Simulation summary

Formula	Space group	Method	Result
EuICl	No. 129	r²SCAN+rVV10	calculated least direct gap 1.11 eV
Li2NiGa	No. 216	r2SCAN	volume 12.4 Å³/atom